DFT results

rev-vdW-DF2 predicts that the SiH₂I₂/NiSi(111) adsorption system (Ni/Si-terminated, precovered with 2.6 Si atoms nm⁻²) (lateral cell area: 1.16 nm²) has an internal I-Si bond length of the adsorbate of 2.46 Å and an internal Si-H bond length of the adsorbate of 1.49 Å.
rev-vdW-DF2 predicts that SiH₂I₂ adsorbed on Si-terminated CoSi₂(111) with 16.1 × 10¹⁴ atoms/cm² of predeposited Si (lateral cell area: 1.12 nm²) has an internal I-Si bond length of the adsorbate of 2.46 Å and an internal Si-H bond length of the adsorbate of 1.49 Å.